Task: estimate the LAK with a full core hole on r2SCAN geometries result for a random O atom in amorphous indium-gallium oxide (1:1 In:Ga) (in the absence of defects) (remark: such values missed their lab check; a learned potential made the glass).
Answer: 1σ of the O K-edge XANES centroid (N = 32 sites) 0.28 eV, O K-edge XAS centroid (528–548 eV, 1 eV broadening, calibrated to the measured ZnO peak), averaged over the 7 sites bonded to 2 In and 1 Ga 538.55 eV, O K-edge XAS centroid (528–548 eV, 1 eV broadening, calibrated to the measured ZnO peak), averaged over the 6 sites bonded to 2 In and 2 Ga 538.65 eV, O K-edge NEXAFS centroid position (528 to 548 eV, broadened by 1 eV, energy axis calibrated on the experimental ZnO peak, mean of the 3 absorbing sites with a first coordination shell of 3 In) 538.17 eV, O K-edge XAS centroid (528–548 eV, 1 eV broadening, calibrated to the measured ZnO peak), averaged over the 5 sites bonded to 3 In and 1 Ga 538.33 eV and O K-edge XAS centroid (528–548 eV, 1 eV broadening, calibrated to the measured ZnO peak), averaged over the 8 sites bonded to 1 In and 2 Ga 538.74 eV

Task: estimate the ωB97M-V//ωB97X-D3(BJ) result for the gas-phase dissociative ionization e⁻ + Nb(NtBu)F3 → Nb(NtBu)F2 + F⁺ + 2 e⁻ (remark: not checked against measurements).
Answer: thermochemical threshold E_th(0 K) 23.58 eV